Formula  Space group  Functional  Remark  Result
Pt6La2Si  P-3m1, #164  DFT (r2SCAN)  -  energy of the cheapest swap of two unlike atoms 1.06 eV
ordered VTe0.5Se1.5  Pm, #6  r²SCAN+rVV10  the magnetic order is undecided  largest atomic moment 1.37 μB; magnetisation 0.22 T; size of the spin polarisation at Fermi level 54 %; lead of parallel spins over the best other order 2 meV per magnetic atom